{"formula": "scandium monophosphide", "sg": "P-6m2", "case": "uniaxial strain ε = -3% along [11-20]", "xc": "rSCAN", "calculated band gap [eV]": 0.00, "experiment": "unstrained ScP (Fm-3m): band gap = 1.1 eV"}
{"formula": "BaCuPTe4", "sg": "I-4", "xc": "PBEsol", "volume [Å³/atom]": 34.8}
{"formula": "TaTi3P2", "sg": "I4mm", "xc": "PET-OMat-S (machine-learned potential)", "energy of formation [eV/atom]": -0.95}
{"formula": "Gd3S2F4", "sg": "I4/mmm", "case": "uniaxial strain ε = -3% along [001]", "xc": "PBEsol", "mean transverse strain [%]": 0.860}
{"formula": "germanium(II) selenide", "sg": "P63/mmc", "case": "+2.4% (10-10) biaxial strain, out-of-plane dimension fixed", "xc": "LDA", "density of states within about 0.2 eV of the Fermi level [states/eV per atom]": 0.234, "mean Fermi velocity [10⁵ m/s]": 4.997, "energy relative to the unstrained cell [meV/atom]": 11.66, "mean in-plane stress, positive in tension [GPa]": 3.527}
{"formula": "HfTaV2O6", "sg": "R3", "case": "at 15 GPa", "xc": "HSE06", "largest spin moment on one atom [μB]": 2.425}
{"formula": "HfVO4", "sg": "P-421m", "xc": "TPSS", "remark": "doubtful: it includes the strain energy of another functional's geometry", "energy of formation [eV/atom]": -2.90}
{"formula": "carborundum", "sg": "Cm", "xc": "r²SCAN", "density of states within about 0.4 eV of the Fermi level [states/eV per atom]": 0.163}
{"formula": "Co2BC3", "sg": "Fmmm", "xc": "HSE12s", "remark": "doubtful: it relaxed to a cell whose proportions differ from the given one's by over 8%", "calculated band gap [eV]": 0.00}
{"formula": "copper vanadium selenide", "sg": "Pmn21", "xc": "MACE-MPA-0 (machine-learned potential)", "volume [Å³/atom]": 21.9}
{"formula": "Pt6Mn5Fe", "sg": "C2/m", "xc": "HSE06", "remark": "not the ground state", "density of states within about 0.4 eV of the Fermi level [states/eV per atom]": 0.306, "spin polarisation near the Fermi level [%]": -17.92, "largest spin moment on one atom [μB]": 4.250}
{"formula": "TiCr2AlC2", "sg": "P63/mmc", "case": "-2% uniaxial strain along [0001]", "xc": "PBEsol", "volume [Å³/atom]": 10.5}
{"formula": "Sc5Sb4S", "sg": "I4/m", "xc": "PET-OMat-S (machine-learned potential)", "bulk modulus [GPa]": 68}
{"formula": "rutile tungsten(IV) oxide", "sg": "P42/mnm", "xc": "r2SCAN+rVV10", "remark": "doubtful: it includes the strain energy of another functional's geometry", "energy relative to the R3m structure [meV/atom]": 38.05}
{"formula": "NaAgBaCrV2O8", "sg": "P3m1", "xc": "r²SCAN", "volume [Å³/atom]": 13.5}
{"formula": "rubidium dibromoiodate", "sg": "R-3m", "xc": "HSE06", "density [g/cm³]": 2.774, "mean distance to the nearest neighbour [Å]": 2.909, "lattice constant a [Å]": 5.621, "lattice constant c [Å]": 24.43, "mean distance from the Rb site to its 6 nearest neighbours [Å]": 3.521, "experiment": "RbIBr2 (orthorhombic, Pnma): density = 3.84 g/cm³"}
{"formula": "ordered Ga1.75Al0.25NP", "sg": "P3m1", "case": "under +2.25% shear between [0001] and [11-20]", "xc": "PET-OMat-S (machine-learned potential)", "energy relative to the unstrained cell [meV/atom]": 1.227, "shear stress [GPa]": 1.092}
{"formula": "WCo2Ni", "sg": "P4/mmm", "case": "uniaxially strained by +2.4% along [001], zero transverse strain", "xc": "PBEsol", "mean Fermi velocity [10⁵ m/s]": 2.343, "energy relative to the unstrained cell [meV/atom]": 8.356, "uniaxial stress, positive in tension [GPa]": 9.872}
{"formula": "cobalt monoselenide", "sg": "I4/m", "xc": "r2SCAN+SOC", "density of states within about 0.2 eV of the Fermi level [states/eV per atom]": 0.737}
{"formula": "Fe6InSi", "sg": "P-6m2", "xc": "PET-OMat-S (machine-learned potential)", "energy of formation [eV/atom]": 0.00}
{"formula": "AgCuSn", "sg": "I4/mmm", "xc": "PET-MAD-S 1.6 (machine-learned potential)", "energy of formation [eV/atom]": 0.09}
{"formula": "Ti2Fe", "sg": "I4/mmm", "case": "+1.5% equibiaxial strain in (110)", "xc": "PBEsol", "density of states within about 0.2 eV of the Fermi level [states/eV per atom]": 1.218, "mean Fermi velocity [10⁵ m/s]": 2.391, "energy relative to the unstrained cell [meV/atom]": 3.387, "mean in-plane stress, positive in tension [GPa]": 3.217}
{"formula": "ordered TiSe1.25S0.75", "sg": "Pm", "xc": "HSE06+D3(BJ)", "calculated band gap [eV]": 0.00}
{"formula": "ordered In0.5Al1.5SeTe2", "sg": "Imm2", "xc": "LDA", "density of states within about 0.2 eV of the Fermi level [states/eV per atom]": 0.456}
{"formula": "Ca2Cu3AlSn4", "sg": "P-4m2", "xc": "r²SCAN", "density of states within about 0.2 eV of the Fermi level [states/eV per atom]": 0.232}
{"formula": "ordered Mo0.5W0.5N2", "sg": "P-6m2", "xc": "revTPSS", "mean electron mass [m_e]": 0.64}
{"formula": "TiSi3O8", "sg": "P2/m", "case": "+1.5% biaxial strain in the (001) plane, other dimensions held", "xc": "optB86b-vdW", "remark": "doubtful", "mean electron mass [m_e]": 1.13}
{"formula": "Li2CrBr4", "sg": "C2/m", "case": "+1.6% equibiaxial strain in (010)", "xc": "HSE06", "lattice constant a [Å]": 8.076, "lattice constant b [Å]": 10.61, "lattice constant c [Å]": 4.033, "density [g/cm³]": 3.712, "mean distance to the nearest neighbour [Å]": 2.587, "shortest distance from Li to its first shell of neighbours [Å]": 2.661}
{"formula": "MgLa2TaO6", "sg": "R-3", "case": "-1% equibiaxial strain in (11-20)", "xc": "PET-MAD-S 1.6 (machine-learned potential)", "volume [Å³/atom]": 12.4}
{"formula": "C3H9ClSi", "sg": "P21/m", "case": "at a pressure of 0.5 GPa", "xc": "DD-RSH-CAM", "calculated band gap [eV]": 9.77}
{"formula": "Nb3Sb2", "sg": "R-3m", "xc": "r2SCAN+D3(BJ)-ATM", "density of states within about 0.2 eV of the Fermi level [states/eV per atom]": 0.650}
{"formula": "FeSb2O6", "sg": "P-31m", "xc": "PET-OMat-S (machine-learned potential)", "lowest optical phonon at the zone centre (negative if imaginary) [cm⁻¹]": 121.2}